First-principles data

(1 0 1) low-temperature tetragonal CoLa2O4 surface / DFT-r2SCAN (remark: may be polar) / specific surface energy 1.1 J/m2
(1 1 0) InMg2N4Sb surface in Pmn21, no. 31 / r2SCAN+rVV10 / specific surface energy 1.6 J/m2
(1 0 0) FeGeMn2N surface in P4/mmm, no. 123 / DFT-r2SCAN / specific surface energy 1.2 J/m2
(0001) O2ScY surface in R-3m, no. 166 / r2SCAN+rVV10 / specific surface energy 1.3 J/m2
(10-12) Ga3Sb3Ti10 surface in P-62m, no. 189 / DFT-r2SCAN / specific surface energy 1.6 J/m2
(01-18) epsilon-Hf3N2 surface / DFT-r2SCAN / specific surface energy 2.2 J/m2
Cs3IrF7 in P4/mbm, (210) surface / DFT-r2SCAN (remark: may be polar) / specific surface energy 0.2 J/m2
(1 1 2) Ba3GeO5 surface in I4/mcm, no. 140 / DFT-r2SCAN / specific surface energy 0.8 J/m2
Bi24RuSb7S48 in P1, (1-11) surface / r2SCAN+rVV10 (remark: may be polar) / specific surface energy 0.5 J/m2
BaBAsO5 in P3121, (01-12) surface / r2SCAN+rVV10 / specific surface energy 0.8 J/m2
(1 0 -1) In31S32TcTe16 surface in P1, no. 1 / r2SCAN+rVV10 (remark: may be polar) / specific surface energy 0.5 J/m2
Zr9C4O2 in C2/m, (001) surface / DFT-r2SCAN / specific surface energy 2.0 J/m2
(1 0 2) Hf2Ir surface in Pnma, no. 62 / DFT-r2SCAN / specific surface energy 2.2 J/m2
(0001) Bi2Pb3Po2S4 surface in R-3m, no. 166 / r2SCAN+rVV10 / specific surface energy 0.2 J/m2
(11-21) CoGaTh surface in P-62m, no. 189, spin polarisation off / DFT-r2SCAN / specific surface energy 1.4 J/m2
(3 1 0) TaW7 surface in Im-3m, no. 229 / r2SCAN+rVV10 / specific surface energy 4.4 J/m2